Calculated properties

optB88-vdW gives Cu$_{7}$Ge in Fm$\bar{3}$m, no. 225 a volume per atom of 12.4 A^3/atom.
PET-OMat-S (machine-learned potential) gives La$_{5}$Al in Cmmm, no. 65 a volume per atom of 32.9 A^3/atom.
PET-OMat-S (machine-learned potential) predicts that Ga$_{3}$B$_{3}$As$_{4}$Sb$_{2}$ in P3m1, no. 156 has a volume per atom of 20.3 A^3/atom.
PBEsol gives Sc$_{6}$O in P$\bar{3}$1m, no. 162 (pressurized to 2 GPa) a volume per atom of 19.6 A^3/atom.
PET-MAD-S 1.6 (machine-learned potential) gives Sr$_{4}$Ir$_{4}$CdInSi$_{2}$ in I4mm, no. 107 a volume per atom of 24.7 A^3/atom.
PET-OMat-S (machine-learned potential) gives CaFeRuGe$_{2}$ in I$\bar{4}$m2, no. 119 a volume per atom of 17.7 A^3/atom.
r²SCAN+D3(BJ)-ATM predicts that CAsO3 in R-3m has a volume per atom of 11.3 A^3/atom.
r2SCAN gives ordered Sc$_{0.5}$In$_{0.5}$N in P3m1, no. 156 a volume per atom of 15.0 A^3/atom.